DFT results

With GGA-PBEsol, we obtain for a neutral Ni-site vacancy (VNi) in Zr₃Ni₃Sb₄ (space group I-43d, no. 220) (40 atoms per supercell) a mean outward shift of the defect site's first shell of neighbours of -0.058 Å and a largest shift of a host atom of 0.088 Å.

Calculations on a neutral Ti-site vacancy (VTi) in cubic strontium titanium oxide (space group Pm-3m, no. 221) (35 atoms per supercell) with GGA-PBEsol yield a mean outward shift of the defect site's first shell of neighbours of 0.124 Å and a largest shift of a host atom of 0.207 Å.

Calculations on a neutral Te-site vacancy (VTe) (next to 4 Mg) in MgCdZnTe₃ (space group P3m1, no. 156) (48 atoms per supercell) with r²SCAN yield a mean outward shift of the defect site's first shell of neighbours of -0.333 Å and a largest shift of a host atom of 0.523 Å.

With GGA-PBEsol, we obtain for a neutral Re-on-Ti antisite in Ti2ReB2 (space group P4/mbm) (30-atom cell) a mean outward shift of the defect site's first shell of neighbours of -0.008 Å and a largest shift of a host atom of 0.024 Å.

Calculations on a neutral La-site vacancy (VLa) in La₂Si₃O₉ (space group P6₃/m, no. 176) (28 atoms per supercell) with LDA yield a mean outward shift of the defect site's first shell of neighbours of 0.251 Å and a largest shift of a host atom of 0.575 Å.

With GGA-PBEsol, we obtain for a neutral Se-on-Te antisite in PbCdSeTe (space group R3m) (under +3% of biaxial strain in the (0001) plane (on the ordered crystal's own axes), 28-atom cell) a mean outward shift of the defect site's first shell of neighbours of -0.130 Å and a largest shift of a host atom of 0.188 Å.

Calculations on a neutral Li-site vacancy (VLi) in LiInSnO₄ (space group Pmc2₁, no. 26) (28 atoms per supercell) with GGA-PBE yield a mean outward shift of the defect site's first shell of neighbours of 0.128 Å and a largest shift of a host atom of 0.206 Å.

Calculations on a neutral Al-on-Ni antisite in Ni2Al5 (space group C2/m) (28-atom cell) with GGA-PBEsol yield a mean outward shift of the defect site's first shell of neighbours of 0.029 Å and a largest shift of a host atom of 0.325 Å.